1. trigonal MgScZr [P3m1]: r2SCAN E_f 0.0 eV atom⁻¹
2. trigonal ordered Ba0.5Ca0.5AuP [P-3m1]: r2SCAN E_f -1.0 eV atom⁻¹
3. ScHfN2 [R-3m]: PBEsol E_f -2.1 eV atom⁻¹
4. cubic Li3N [Pm-3m]: MACE-MPA-0 (machine-learned potential) E_f -0.4 eV atom⁻¹; vs measured: Li3N (P6/mmm): formation enthalpy = -164.6 kJ/mol (298 K)
5. orthorhombic CaAl2S4 [Cccm]: TPSS (remark: doubtful: it includes the strain energy of another functional's geometry) E_f -1.5 eV atom⁻¹
6. monoclinic BSH [P21/m]: r2SCAN+rVV10 (remark: doubtful: it includes the strain energy of another functional's geometry) E_f -0.3 eV atom⁻¹
7. rhombohedral Ta2W3Ge [R-3m]: MACE-MPA-0 (machine-learned potential) E_f 0.0 eV atom⁻¹
8. rhombohedral SrNbO2 [R-3m]: r2SCAN E_f -2.2 eV atom⁻¹